Computed values

Ni₃Te₂Se₄(1 1 0) surface [#12], 14.4 Å film; DFT-HSE06 (remark: doubtful: it includes the strain energy of another functional's geometry); surface energy γ: 0.69 J/m2